Relaxed structures from a DFT study of these cases:
- a 2-atom Fe cluster on monolayer h-BN
- a single Fe adatom on monolayer h-BN
- a 3-atom Fe cluster on monolayer h-BN
- a 4-atom Fe cluster on monolayer h-BN
- a 5-atom Fe cluster on monolayer h-BN
- a 6-atom Fe cluster on monolayer h-BN

They can include metastable forms and reference structures, such as a clean host or a free molecule. Learned potentials proposed many of the starting structures, and made any amorphous part.

A slab (B25FeN25, net moment 4 μB), relaxed in r2SCAN+rVV10:
51
Lattice="12.4975 0 0 6.2488 10.8232 0 0 0 18.5" pbc="T T F"
B 0 0 1.985
B 2.5 0 1.994
B 4.999 0.001 1.995
B 7.498 0.005 1.985
B 9.999 0.005 1.977
N 1.25 0.721 1.986
N 3.75 0.721 1.994
N 6.249 0.722 1.987
N 8.748 0.723 1.978
N 11.248 0.722 1.976
B 1.25 2.164 1.984
B 3.75 2.164 1.993
B 6.249 2.165 1.991
B 8.748 2.166 1.985
B 11.247 2.165 1.979
N 2.5 2.885 1.989
N 5 2.886 1.993
N 7.498 2.887 1.99
N 9.997 2.886 1.982
N 12.497 2.885 1.977
B 2.5 4.326 2.003
B 5.001 4.327 2.005
B 7.499 4.329 1.999
B 9.997 4.329 1.99
B 12.495 4.326 1.984
N 3.75 5.048 2.014
N 13.746 5.047 1.991
N 6.249 5.051 2.006
N 8.748 5.051 1.995
N 11.247 5.051 1.988
B 6.252 6.492 2.01
B 8.748 6.493 1.997
B 11.243 6.492 1.998
N 5.002 7.216 2.022
N 7.499 7.215 1.999
N 9.998 7.215 1.995
N 12.495 7.215 2.009
B 5.003 8.659 2.005
B 7.499 8.658 1.999
B 9.997 8.658 2
B 12.494 8.66 2.007
B 14.998 8.679 2.021
N 6.249 9.38 1.993
N 8.748 9.38 1.997
N 11.248 9.38 1.998
N 13.747 9.382 1.991
N 16.248 9.382 1.981
B 3.765 6.484 2.086
B 13.73 6.482 2.057
N 14.994 7.221 2.14
Fe 14.995 7.235 4.398

A slab (B25FeN25, net moment 4 μB), relaxed in r2SCAN+rVV10:
51
Lattice="12.4975 0 0 6.2488 10.8232 0 0 0 18.5" pbc="T T F"
B 2.499 0 1.988
B 4.999 0 1.991
B 7.498 0.001 1.989
B 9.997 0.005 1.982
B 12.498 0.005 1.981
N 1.25 0.723 1.978
N 3.749 0.721 1.985
N 6.249 0.721 1.986
N 8.749 0.722 1.98
N 11.248 0.723 1.975
B 1.249 2.166 1.98
B 3.749 2.164 1.984
B 6.249 2.164 1.985
B 8.748 2.165 1.983
B 11.248 2.166 1.981
N 2.499 2.885 1.98
N 4.999 2.885 1.985
N 7.499 2.886 1.982
N 9.998 2.886 1.983
N 12.497 2.887 1.982
B 2.497 4.327 1.993
B 4.999 4.326 2.002
B 7.501 4.327 1.994
B 9.998 4.329 1.993
B 12.497 4.329 1.992
N 3.749 5.048 2.003
N 6.249 5.048 2.004
N 8.749 5.051 1.999
N 11.248 5.051 1.993
N 13.747 5.051 1.997
B 8.752 6.492 2.007
B 11.248 6.493 1.997
B 13.743 6.492 2.006
N 7.501 7.216 2.021
N 9.999 7.215 1.998
N 12.497 7.215 1.997
N 14.995 7.215 2.021
B 7.501 8.659 2.01
B 9.998 8.658 1.999
B 12.497 8.658 1.999
B 14.994 8.659 2.01
B 17.497 8.678 2.027
N 6.249 9.382 1.99
N 8.748 9.38 1.996
N 11.248 9.38 1.996
N 13.748 9.38 1.997
N 16.247 9.382 1.991
B 6.265 6.483 2.079
B 16.231 6.483 2.077
N 4.999 7.221 2.15
Fe 5.006 7.216 4.408

A slab (B25FeN25, net moment 4 μB), relaxed in r2SCAN+rVV10:
51
Lattice="12.4975 0 0 6.2488 10.8232 0 0 0 18.5" pbc="T T F"
N 15.004 7.215 1.943
B 0.001 0 2
B 2.499 0 1.994
B 4.997 0.002 1.991
B 7.497 0.005 2.006
B 10 0.003 2.007
N 1.25 0.721 2.001
N 3.748 0.722 1.996
N 6.248 0.723 2.004
N 8.748 0.722 2.012
N 11.248 0.722 2.008
B 1.249 2.164 2.01
B 3.75 2.164 2.004
B 6.249 2.166 2.01
B 8.749 2.166 2.017
B 11.248 2.165 2.016
N 2.5 2.884 2.007
N 4.999 2.886 2.006
N 7.499 2.886 2.015
N 9.998 2.886 2.019
N 12.497 2.885 2.017
B 2.5 4.325 2.01
B 5.001 4.327 2.002
B 7.499 4.329 2.009
B 9.998 4.329 2.018
B 12.497 4.326 2.023
N 3.751 5.048 1.996
N 13.747 5.042 2.023
N 6.25 5.05 2
N 8.748 5.051 2.009
N 11.247 5.051 2.019
B 3.763 6.487 1.98
B 6.252 6.493 1.991
B 8.747 6.493 1.998
B 11.242 6.493 2
B 13.743 6.486 2.036
N 5.003 7.215 1.977
N 7.499 7.215 1.991
N 9.995 7.216 1.991
N 12.49 7.219 1.981
B 5.003 8.66 1.986
B 7.499 8.658 1.989
B 9.995 8.659 1.983
B 12.487 8.663 1.98
B 15.003 8.667 1.994
N 6.25 9.38 1.989
N 8.747 9.38 1.986
N 11.243 9.383 1.974
N 13.743 9.383 1.99
N 16.253 9.384 1.992
Fe 14.34 7.538 4.063

A slab (B25FeN25, net moment 4 μB), relaxed in PBEsol:
51
Lattice="12.5185 0 0 6.2592 10.8413 0 0 0 18.5311" pbc="T T F"
N 5.007 7.232 1.873
B 0.001 0.004 1.994
B 2.503 0.001 1.994
B 5.008 -0.001 1.993
B 7.511 0.002 1.993
B 10.014 0.003 1.993
N 1.252 0.725 1.998
N 3.755 0.72 1.991
N 6.259 0.722 1.991
N 8.763 0.724 1.997
N 11.267 0.724 1.994
B 3.755 2.165 1.995
B 6.261 2.166 1.994
B 8.763 2.169 2.006
B 11.267 2.169 2.007
B 13.77 2.17 2.006
N 2.504 2.889 2.006
N 5.007 2.885 1.989
N 7.512 2.89 2.006
N 10.015 2.891 2.012
N 12.518 2.892 2.012
B 2.503 4.333 2.019
B 5.008 4.326 2
B 7.512 4.334 2.02
B 10.014 4.337 2.023
B 12.519 4.338 2.023
N 3.756 5.05 2.014
N 6.258 5.051 2.015
N 8.763 5.059 2.03
N 11.266 5.058 2.025
N 13.771 5.06 2.029
B 6.265 6.502 2.029
B 8.766 6.505 2.027
B 11.267 6.503 2.023
B 13.767 6.505 2.026
B 16.268 6.501 2.027
N 7.517 7.232 2.02
N 10.017 7.227 2.019
N 12.517 7.229 2.018
N 15.016 7.231 2.019
B 7.517 8.676 1.996
B 10.016 8.672 2.006
B 12.517 8.673 2.005
B 15.016 8.676 1.995
B 17.526 8.686 1.96
N 6.263 9.4 1.985
N 8.766 9.397 1.995
N 11.266 9.396 2
N 13.768 9.398 1.994
N 16.27 9.399 1.984
Fe 5.019 7.062 4.013

A slab (B25FeN25, net moment 4 μB), relaxed in rev-vdW-DF2:
51
Lattice="12.5465 0 0 6.2732 10.8656 0 0 0 18.5725" pbc="T T F"
B 2.508 0 1.995
B 5.019 -0.001 1.998
B 7.528 0.002 1.996
B 10.037 0.004 1.991
B 12.548 0.005 1.99
N 1.254 0.726 1.989
N 3.763 0.722 1.993
N 6.273 0.724 1.993
N 8.784 0.725 1.99
N 11.292 0.725 1.986
B 3.764 2.171 1.992
B 6.274 2.172 1.993
B 8.782 2.174 1.992
B 11.292 2.175 1.992
B 13.801 2.175 1.991
N 2.51 2.896 1.991
N 5.019 2.894 1.992
N 7.529 2.897 1.992
N 10.038 2.897 1.994
N 12.546 2.899 1.994
B 2.508 4.344 2.005
B 5.019 4.342 2.008
B 7.528 4.345 2.006
B 10.037 4.346 2.005
B 12.547 4.348 2.004
N 3.764 5.066 2.016
N 6.273 5.067 2.018
N 8.783 5.07 2.013
N 11.291 5.069 2.006
N 13.802 5.071 2.011
B 8.785 6.518 2.019
B 11.292 6.518 2.009
B 13.797 6.519 2.018
N 7.531 7.245 2.032
N 10.038 7.242 2.009
N 12.545 7.245 2.009
N 15.052 7.245 2.031
B 7.532 8.693 2.014
B 10.038 8.691 2.007
B 12.546 8.693 2.008
B 15.051 8.693 2.015
B 17.565 8.709 2.009
N 6.274 9.419 1.996
N 8.784 9.417 2.003
N 11.291 9.416 2.003
N 13.801 9.418 2.004
N 16.31 9.418 1.997
B 6.286 6.511 2.085
B 16.297 6.51 2.083
N 5.018 7.25 2.104
Fe 5.026 7.237 4.405

A slab (B25Fe2N25, net moment 6 μB), relaxed in r2SCAN+rVV10:
52
Lattice="12.4975 0 0 6.2488 10.8232 0 0 0 18.5" pbc="T T F"
N 12.496 2.887 1.948
B 12.496 4.331 1.936
B 14.995 4.335 1.938
N 3.748 5.053 1.937
N 11.247 5.05 1.941
N 13.746 5.052 1.923
B 3.749 6.494 1.944
B 13.747 6.494 1.934
N 12.498 7.212 1.947
N 14.998 7.214 1.943
N 1.244 0.723 2.007
N 8.757 0.722 1.993
N 11.249 0.722 1.965
B 3.744 2.184 2.045
B 8.751 2.169 2.002
B 11.247 2.165 1.958
B 13.743 2.168 1.976
N 2.494 2.89 1.971
N 4.992 2.893 2.001
N 7.505 2.891 2.048
N 9.999 2.887 1.966
B 4.997 4.332 1.969
B 7.5 4.332 2.003
B 9.998 4.331 1.962
N 6.249 5.051 1.983
N 8.749 5.052 1.975
B 6.249 6.493 1.976
B 8.749 6.494 1.979
B 11.248 6.493 1.954
N 5 7.215 1.961
N 7.498 7.215 1.991
N 9.997 7.213 1.977
B 5 8.656 1.971
B 7.498 8.656 2.016
B 10.004 8.653 2.039
B 12.493 8.652 2.006
B 14.999 8.655 1.971
N 6.249 9.38 1.993
N 13.751 9.375 2.008
N 16.249 9.379 1.967
B 13.766 10.813 2.025
B 16.252 10.821 1.973
B 18.743 10.821 1.986
N 6.269 0.718 2.112
B 6.247 2.176 2.131
N 8.748 9.38 2.068
N 11.249 9.363 2.073
B 8.731 10.82 2.082
N 3.729 0.735 2.198
B 11.253 10.801 2.328
Fe 6.184 0.861 4.226
Fe 4.086 0.541 4.341

A slab (B25Fe2N25, net moment 6 μB), relaxed in r2SCAN+rVV10:
52
Lattice="12.4975 0 0 6.2488 10.8232 0 0 0 18.5" pbc="T T F"
B 2.499 0 1.945
N 3.748 0.718 1.938
N 10.001 7.217 1.944
N 12.498 7.215 1.939
B 9.998 8.658 1.931
B 12.497 8.657 1.931
N 8.749 9.381 1.941
N 11.248 9.378 1.92
N 13.747 9.379 1.944
B 11.244 10.818 1.937
B 0.001 0.002 1.973
N 1.25 0.722 1.964
N 6.248 0.715 1.971
N 8.75 0.716 2.012
N 11.248 0.722 1.997
B 1.25 2.165 1.981
B 3.748 2.161 1.971
B 6.234 2.15 2.049
B 11.25 2.165 2.022
N 2.499 2.885 1.988
N 4.997 2.876 2.003
N 12.498 2.886 1.996
B 10 4.337 2.044
B 12.498 4.329 1.983
B 14.994 4.329 2.008
N 11.251 5.051 1.979
N 13.746 5.051 1.978
B 6.248 6.515 2.012
B 8.756 6.493 2.003
B 11.249 6.494 1.953
B 13.746 6.493 1.961
B 16.241 6.494 1.999
N 4.994 7.222 1.986
N 7.502 7.221 2.002
N 14.995 7.216 1.962
B 7.501 8.663 1.968
B 14.996 8.658 1.954
B 17.495 8.665 1.969
N 6.249 9.382 1.965
N 16.246 9.381 1.963
B 13.747 10.818 1.977
B 16.25 10.821 1.989
B 8.759 2.152 2.09
N 9.998 2.885 2.074
B 4.99 4.321 2.134
N 3.742 5.053 2.052
N 6.243 5.07 2.095
N 8.763 5.06 2.074
N 7.497 2.863 2.208
B 7.514 4.346 2.322
Fe 6.152 4.946 4.204
Fe 7.456 3.271 4.351

A slab (B25Fe2N25, net moment 6 μB), relaxed in r2SCAN+rVV10:
52
Lattice="12.4975 0 0 6.2488 10.8232 0 0 0 18.5" pbc="T T F"
N 9.996 2.885 1.92
B 12.514 4.339 1.916
N 13.756 5.056 1.931
B 2.5 -0.001 2.036
B 5 0 2.03
B 7.498 0 2.007
N 1.25 0.721 2.028
N 3.75 0.722 2.033
N 6.249 0.722 2.017
N 8.748 0.721 1.99
N 11.248 0.709 1.985
B 11.241 2.147 2.001
B 1.259 2.159 2.014
B 3.752 2.164 2.016
B 6.249 2.164 2.009
B 8.742 2.161 1.977
N 2.502 2.886 1.998
N 4.999 2.886 2.009
N 7.498 2.887 1.993
N 12.501 2.889 1.976
B 2.506 4.329 1.971
B 5 4.329 2
B 7.495 4.332 1.995
B 9.979 4.332 2.004
N 3.751 5.051 1.986
N 6.246 5.051 2.001
N 8.737 5.057 1.987
N 11.252 5.052 1.973
B 3.75 6.494 1.989
B 6.248 6.494 2.008
B 8.744 6.495 2.015
B 11.248 6.505 2.012
B 13.75 6.499 1.97
N 4.998 7.215 2.001
N 7.497 7.217 2.018
N 9.997 7.216 2.027
N 12.498 7.217 1.995
N 14.998 7.216 1.984
B 4.999 8.658 2.006
B 7.498 8.658 2.027
B 9.998 8.66 2.035
B 12.498 8.661 2.014
B 14.997 8.659 1.998
N 6.249 9.378 2.018
N 8.748 9.38 2.036
N 11.248 9.38 2.031
N 13.747 9.38 2.006
N 16.246 9.377 1.998
B 6.248 10.819 2.014
B 16.247 10.819 1.992
Fe 11.311 3.639 3.812
Fe 10.662 3.31 5.792

A slab (B25Fe2N25, net moment 6 μB), relaxed in r2SCAN+rVV10:
52
Lattice="12.4975 0 0 6.2488 10.8232 0 0 0 18.5" pbc="T T F"
N 8.743 0.724 1.941
N 11.254 0.724 1.943
B 2.501 -0.001 2.005
B 4.997 -0.001 2.005
N 1.252 0.722 1.987
N 3.749 0.721 2.001
N 6.246 0.722 1.986
B 1.256 2.165 1.981
B 3.749 2.164 1.996
B 6.242 2.165 1.981
B 8.729 2.169 1.955
B 11.267 2.169 1.952
N 2.502 2.886 1.991
N 4.997 2.887 1.991
N 7.489 2.892 1.964
N 9.998 2.887 1.992
N 12.507 2.892 1.963
B 2.501 4.329 1.999
B 4.998 4.33 1.999
B 7.494 4.333 1.998
B 9.998 4.341 2.021
B 12.502 4.334 1.997
N 3.749 5.05 2.002
N 6.247 5.052 2.004
N 8.747 5.052 2.018
N 11.249 5.052 2.018
N 13.748 5.052 2.004
B 3.749 6.493 2.007
B 6.248 6.494 2.014
B 8.748 6.497 2.027
B 11.248 6.497 2.027
B 13.748 6.494 2.014
N 5 7.212 2.008
N 7.498 7.216 2.022
N 9.998 7.216 2.033
N 12.498 7.216 2.022
N 14.996 7.212 2.008
B 4.998 8.654 2.004
B 7.499 8.659 2.019
B 9.998 8.659 2.026
B 12.497 8.659 2.019
B 14.998 8.654 2.003
N 6.249 9.379 2.007
N 8.749 9.38 2.019
N 11.248 9.38 2.019
N 13.747 9.379 2.006
N 16.247 9.365 1.989
B 6.258 10.818 1.99
B 13.738 10.818 1.989
B 16.246 10.806 2.034
Fe 10.001 1.423 3.797
Fe 9.971 0.475 5.712

A slab (B25Fe2N25, net moment 6 μB), relaxed in PBEsol:
52
Lattice="12.5185 0 0 6.2592 10.8413 0 0 0 18.5311" pbc="T T F"
B 10.015 4.338 1.948
B 12.518 4.338 1.945
N 3.754 5.062 1.948
N 8.764 5.06 1.945
N 11.267 5.058 1.935
N 13.769 5.06 1.94
B 11.267 6.504 1.945
B 13.77 6.505 1.948
N 1.244 0.724 2.022
N 8.771 0.724 2.018
N 11.267 0.723 1.979
B 8.767 2.171 2
B 11.267 2.169 1.968
B 13.766 2.171 1.999
N 2.5 2.896 2.004
N 5.006 2.9 2.002
N 7.515 2.896 2.013
N 10.016 2.892 1.964
N 12.518 2.892 1.964
B 5.007 4.341 1.962
B 7.512 4.341 1.968
B 15.021 4.342 1.961
N 6.26 5.062 1.954
B 3.755 6.506 1.952
B 6.26 6.506 1.956
B 8.764 6.505 1.952
N 5.008 7.228 1.958
N 7.511 7.227 1.965
N 10.014 7.224 1.955
N 12.519 7.224 1.952
N 15.022 7.227 1.96
B 5.008 8.671 1.977
B 7.51 8.671 2.002
B 10.02 8.667 2.023
B 12.514 8.667 2.019
B 15.024 8.67 1.997
N 6.259 9.395 1.993
N 13.772 9.392 2.045
N 16.275 9.395 1.989
B 16.279 10.839 1.993
B 18.773 10.839 1.996
B 3.752 2.187 2.078
B 6.261 2.186 2.089
N 8.761 9.393 2.053
N 11.267 9.378 2.067
B 8.743 10.834 2.087
B 13.791 10.833 2.077
N 3.735 0.732 2.187
N 6.28 0.729 2.171
B 11.268 10.814 2.343
Fe 6.039 0.656 4.243
Fe 4.018 0.624 4.267

A slab (B25Fe2N25, net moment 6 μB), relaxed in rev-vdW-DF2:
52
Lattice="12.5465 0 0 6.2732 10.8656 0 0 0 18.5725" pbc="T T F"
N 11.292 5.07 1.947
N 1.248 0.725 2.015
N 8.789 0.725 2.011
N 11.292 0.724 1.978
B 8.786 2.175 1.996
B 11.292 2.173 1.971
B 13.798 2.175 1.998
N 2.506 2.901 2.005
N 5.018 2.902 2.011
N 7.531 2.901 2.006
N 10.038 2.898 1.967
N 12.546 2.898 1.969
B 5.018 4.349 1.975
B 10.038 4.348 1.956
B 12.546 4.348 1.956
B 7.529 4.35 1.973
B 15.055 4.351 1.972
N 3.763 5.072 1.964
N 6.274 5.072 1.965
N 8.783 5.071 1.954
N 13.801 5.071 1.955
B 3.764 6.52 1.967
B 6.273 6.52 1.968
B 8.783 6.52 1.962
B 11.292 6.519 1.957
B 13.801 6.52 1.962
N 5.019 7.244 1.971
N 7.528 7.243 1.973
N 10.037 7.241 1.964
N 12.547 7.241 1.964
N 15.056 7.243 1.974
B 5.019 8.691 1.984
B 7.527 8.69 2.003
B 10.042 8.688 2.024
B 12.542 8.688 2.023
B 15.057 8.69 2.003
N 6.273 9.416 1.994
N 8.781 9.415 2.047
N 13.803 9.414 2.046
N 16.311 9.416 1.992
B 16.315 10.864 1.991
B 18.816 10.864 1.993
B 3.761 2.188 2.074
B 6.276 2.188 2.08
N 11.292 9.403 2.066
B 8.765 10.859 2.078
B 13.819 10.859 2.072
N 3.745 0.733 2.194
N 6.293 0.731 2.183
B 11.292 10.842 2.334
Fe 6.046 0.589 4.338
Fe 4.013 0.589 4.374

A slab (B25Fe2N25, net moment 6 μB), relaxed in PBEsol:
52
Lattice="12.5185 0 0 6.2592 10.8413 0 0 0 18.5311" pbc="T T F"
N 10.011 2.889 1.937
N 13.781 5.066 1.946
B 2.504 -0.001 2.032
B 5.008 0 2.028
B 7.51 0 2.01
N 1.252 0.722 2.027
N 3.755 0.723 2.03
N 6.259 0.723 2.018
N 8.762 0.721 1.998
N 11.266 0.71 1.993
B 1.262 2.163 2.022
B 3.758 2.167 2.016
B 6.259 2.168 2.01
B 8.755 2.164 1.987
B 11.259 2.151 2.015
N 2.506 2.891 2.003
N 5.007 2.891 2.007
N 7.509 2.891 1.999
N 12.52 2.894 2.001
B 2.512 4.337 1.977
B 5.008 4.336 1.997
B 7.506 4.338 1.998
B 9.996 4.338 2.019
B 12.537 4.348 1.955
N 3.758 5.06 1.983
N 6.256 5.06 1.997
N 8.752 5.065 1.996
N 11.27 5.059 1.999
B 3.757 6.506 1.985
B 6.259 6.505 2.002
B 8.759 6.506 2.015
B 11.267 6.516 2.021
B 13.774 6.512 1.976
N 5.007 7.228 1.995
N 7.51 7.229 2.013
N 10.015 7.228 2.027
N 12.52 7.229 2.002
N 15.024 7.229 1.983
B 5.008 8.672 2.001
B 7.511 8.673 2.021
B 10.014 8.674 2.031
B 12.519 8.676 2.015
B 15.022 8.674 1.996
N 6.26 9.394 2.012
N 8.763 9.396 2.03
N 11.266 9.396 2.03
N 13.77 9.396 2.006
N 16.273 9.393 1.996
B 6.259 10.837 2.014
B 16.273 10.836 1.997
Fe 11.312 3.636 3.812
Fe 10.63 3.274 5.694

A slab (B25Fe2N25, net moment 6 μB), relaxed in rev-vdW-DF2:
52
Lattice="12.5465 0 0 6.2732 10.8656 0 0 0 18.5725" pbc="T T F"
N 10.035 2.896 1.94
B 2.51 -0.001 2.037
B 5.019 0 2.036
B 7.527 0 2.015
N 1.255 0.724 2.028
N 3.764 0.724 2.037
N 6.273 0.724 2.024
N 8.782 0.723 1.996
N 11.292 0.715 1.984
B 1.264 2.168 2.023
B 3.766 2.172 2.024
B 6.273 2.173 2.015
B 8.775 2.169 1.984
B 11.286 2.158 1.998
N 2.511 2.897 2.01
N 5.019 2.897 2.017
N 7.527 2.898 1.996
N 12.548 2.899 1.999
B 2.516 4.346 1.99
B 5.019 4.346 2.009
B 7.524 4.348 1.995
B 10.021 4.349 2
B 12.562 4.356 1.957
N 3.765 5.071 2
N 6.271 5.071 2.005
N 8.774 5.075 1.985
N 11.294 5.071 1.997
N 13.809 5.075 1.96
B 3.765 6.52 2.002
B 6.273 6.52 2.011
B 8.779 6.521 2.013
B 11.292 6.53 2.021
B 13.804 6.525 1.99
N 5.018 7.243 2.009
N 7.527 7.245 2.018
N 10.037 7.244 2.028
N 12.547 7.245 2.01
N 15.057 7.245 2
B 5.018 8.692 2.011
B 7.528 8.692 2.027
B 10.037 8.694 2.037
B 12.547 8.695 2.024
B 15.056 8.693 2.009
N 6.273 9.415 2.018
N 8.783 9.417 2.036
N 11.292 9.417 2.037
N 13.801 9.417 2.017
N 16.31 9.415 2.005
B 6.273 10.862 2.013
B 16.31 10.862 1.995
Fe 11.36 3.656 3.918
Fe 10.635 3.28 5.787

A slab (B25Fe3N25, net moment 10 μB), relaxed in r2SCAN+rVV10:
53
Lattice="12.4975 0 0 6.2488 10.8232 0 0 0 18.5" pbc="T T F"
B 0.001 0 1.948
N 1.25 0.718 1.949
N 3.75 0.718 1.933
N 6.249 0.721 1.937
B 6.25 2.163 1.935
B 8.747 2.166 1.941
N 7.499 2.886 1.927
B 7.5 4.329 1.934
N 8.748 5.051 1.936
B 8.749 6.494 1.932
N 7.502 7.217 1.932
N 9.996 7.217 1.94
B 7.5 8.659 1.936
B 9.996 8.659 1.934
N 6.251 9.383 1.95
N 8.747 9.38 1.924
N 11.245 9.381 1.94
B 8.749 10.821 1.936
B 11.248 10.822 1.932
B 7.497 0.004 1.964
B 9.999 0.005 1.969
N 8.748 0.723 1.954
N 11.248 0.722 1.956
B 1.254 2.157 2.005
B 3.749 2.157 1.979
B 11.244 2.162 1.969
N 5 2.882 1.951
N 9.997 2.886 1.954
N 12.495 2.879 2.01
B 5.011 4.322 1.982
B 9.994 4.329 1.964
N 6.253 5.052 1.952
N 11.243 5.051 2.014
B 6.254 6.498 1.98
B 11.244 6.501 2.009
B 5.007 8.66 2.005
B 12.489 8.659 2.008
N 13.745 9.385 2.013
N 16.252 9.386 2.009
N 2.501 2.87 2.055
B 12.478 4.316 2.053
N 3.764 5.043 2.091
N 5.014 7.223 2.057
N 12.482 7.224 2.077
B 14.998 8.682 2.052
B 2.506 4.307 2.233
N 13.73 5.034 2.189
B 3.772 6.5 2.233
N 15.003 7.239 2.192
B 13.723 6.508 2.325
Fe 13.849 5.182 4.311
Fe 14.931 7.057 4.314
Fe 3.64 5.112 4.38

A slab (B25Fe3N25, net moment 10 μB), relaxed in r2SCAN+rVV10:
53
Lattice="12.4975 0 0 6.2488 10.8232 0 0 0 18.5" pbc="T T F"
B 4.999 -0.001 1.948
B 11.248 6.495 1.949
N 10 7.217 1.947
N 12.495 7.216 1.947
B 9.999 8.66 1.94
B 12.497 8.66 1.941
N 8.75 9.382 1.94
N 11.248 9.38 1.933
N 13.745 9.382 1.942
B 0 -0.001 1.959
B 2.5 0 1.951
B 7.498 0 1.952
B 9.998 -0.001 1.96
N 1.249 0.721 1.964
N 3.749 0.719 1.957
N 6.249 0.719 1.957
N 8.749 0.721 1.965
N 11.248 0.721 1.961
B 1.248 2.161 1.993
B 3.754 2.159 2.023
B 6.244 2.159 2.022
B 8.75 2.161 1.992
B 11.248 2.162 1.97
N 2.497 2.884 2.042
N 7.501 2.884 2.039
N 9.999 2.886 1.977
N 12.497 2.886 1.978
B 10.003 4.328 1.973
B 12.493 4.328 1.974
N 8.755 5.052 1.996
N 11.248 5.051 1.956
N 13.74 5.052 1.997
B 8.752 6.498 1.982
B 13.743 6.499 1.983
N 5 7.219 2.02
N 7.507 7.221 2.001
N 14.99 7.221 2.002
B 7.501 8.663 1.964
B 14.995 8.663 1.966
B 17.497 8.661 1.971
N 6.249 9.38 1.957
N 16.246 9.38 1.959
N 4.999 2.871 2.077
B 7.516 4.324 2.057
B 14.978 4.323 2.057
B 6.259 6.509 2.115
B 16.237 6.511 2.12
N 3.726 5.054 2.189
N 6.272 5.055 2.189
B 4.999 4.308 2.348
Fe 3.903 4.879 4.345
Fe 6.074 4.862 4.369
Fe 4.987 6.806 4.875

A slab (B25Fe3N25, net moment 12 μB), relaxed in r2SCAN+rVV10:
53
Lattice="12.4975 0 0 6.2488 10.8232 0 0 0 18.5" pbc="T T F"
N 1.25 0.722 2.008
N 3.747 0.721 2.005
N 6.247 0.72 2.04
N 8.751 0.721 2.001
N 11.249 0.722 1.997
B 1.249 2.165 2.007
B 3.747 2.166 1.999
B 6.245 2.173 2.013
B 8.752 2.171 1.996
B 11.249 2.166 1.995
N 2.499 2.886 2.003
N 4.997 2.888 1.983
N 7.498 2.89 1.97
N 9.999 2.887 1.977
N 12.498 2.886 2.002
B 2.499 4.33 2.003
B 4.998 4.332 1.988
B 7.498 4.336 1.977
B 9.998 4.33 1.988
B 12.497 4.329 2.004
N 3.749 5.051 1.997
N 6.248 5.053 1.982
N 8.749 5.052 1.984
N 11.247 5.051 1.999
N 13.747 5.051 2.006
B 3.75 6.494 2.001
B 6.249 6.496 1.998
B 8.749 6.495 2
B 11.248 6.493 2.004
B 13.747 6.493 2.004
N 4.999 7.215 2.001
N 7.499 7.216 2.003
N 9.998 7.215 2.004
N 12.498 7.215 2.002
N 14.997 7.215 1.999
B 5.001 8.657 2.003
B 7.499 8.658 2.011
B 9.997 8.657 2.008
B 12.498 8.655 1.999
B 14.999 8.655 1.993
N 6.249 9.379 2.007
N 8.749 9.379 2.011
N 11.248 9.378 2.002
N 13.748 9.379 1.985
N 16.248 9.379 1.993
B 6.25 10.822 2.007
B 8.745 10.821 2.011
B 11.238 10.817 2.014
B 13.751 10.815 2.016
B 16.255 10.818 1.996
Fe 6.209 0.751 4.751
Fe 8.605 0.769 4.894
Fe 7.428 2.661 5.016

A slab (B25Fe3N25, net moment 10 μB), relaxed in r2SCAN+rVV10:
53
Lattice="12.4975 0 0 6.2488 10.8232 0 0 0 18.5" pbc="T T F"
B 0.001 0.001 1.994
B 2.499 0 1.992
B 4.998 0.001 1.993
B 7.497 0.006 1.998
B 10 0.006 1.998
N 1.25 0.721 1.989
N 3.749 0.721 1.989
N 6.248 0.722 1.991
N 8.748 0.723 1.996
N 11.248 0.722 1.992
B 1.25 2.164 1.987
B 3.75 2.164 1.986
B 6.249 2.166 1.991
B 8.748 2.167 1.996
B 11.248 2.166 1.992
N 2.5 2.885 1.981
N 5 2.885 1.984
N 7.499 2.886 1.994
N 9.998 2.886 1.994
N 12.497 2.885 1.985
B 2.5 4.325 1.99
B 5.001 4.327 1.989
B 7.499 4.33 1.998
B 9.998 4.33 1.999
B 12.495 4.327 1.992
N 3.751 5.046 1.986
N 13.746 5.046 1.99
N 6.249 5.051 1.996
N 8.748 5.051 1.997
N 11.247 5.051 1.997
B 6.253 6.492 1.998
B 8.748 6.493 1.996
B 11.243 6.492 1.999
N 5.004 7.217 2
N 7.5 7.216 1.993
N 9.997 7.216 1.993
N 12.493 7.217 2.002
B 5.005 8.658 2.005
B 7.5 8.658 1.996
B 9.997 8.658 1.996
B 12.492 8.658 2.005
B 14.997 8.68 2.027
N 6.25 9.38 1.995
N 8.748 9.38 1.993
N 11.247 9.38 1.995
N 13.745 9.383 2.005
N 16.249 9.383 2.006
B 3.77 6.481 2.065
B 13.727 6.482 2.065
N 14.997 7.218 2.115
Fe 15.001 7.224 4.229
Fe 3.673 6.344 5.885
Fe 13.887 6.346 5.921

A slab (B25Fe3N25, net moment 10 μB), relaxed in r2SCAN+rVV10:
53
Lattice="12.4975 0 0 6.2488 10.8232 0 0 0 18.5" pbc="T T F"
B 0 -0.001 1.988
B 2.5 -0.001 1.993
B 5 0.001 1.997
B 7.498 0 1.996
B 9.997 0 1.988
N 1.25 0.721 1.988
N 3.75 0.72 1.992
N 6.249 0.722 1.998
N 8.748 0.721 1.992
N 11.248 0.721 1.984
B 1.253 2.16 1.994
B 3.753 2.161 1.998
B 6.249 2.164 2.003
B 8.747 2.163 1.997
B 11.244 2.161 1.989
N 2.501 2.881 1.993
N 5 2.886 2.004
N 7.499 2.886 2
N 9.998 2.886 1.993
N 12.496 2.883 1.988
B 5.003 4.328 2.003
B 7.498 4.329 1.999
B 9.992 4.327 2
B 12.48 4.317 2.022
N 3.753 5.052 2.005
N 6.25 5.051 1.996
N 8.748 5.051 1.997
N 11.246 5.051 2.006
B 3.752 6.495 1.997
B 6.249 6.494 1.996
B 8.747 6.494 1.999
B 11.245 6.499 2.004
B 13.748 6.517 2.049
N 4.999 7.216 1.988
N 7.498 7.215 1.996
N 9.997 7.215 1.998
N 12.494 7.22 1.995
N 15 7.219 1.985
B 4.999 8.659 1.988
B 7.498 8.658 1.994
B 9.997 8.66 1.997
B 12.496 8.664 1.995
B 14.999 8.663 1.988
N 6.249 9.38 1.989
N 8.748 9.38 1.994
N 11.246 9.381 1.994
N 13.747 9.38 1.992
N 16.248 9.381 1.983
B 2.519 4.316 2.066
N 13.745 5.051 2.108
Fe 13.711 5.104 4.221
Fe 14.805 4.182 5.913
Fe 13.924 6.294 6.067
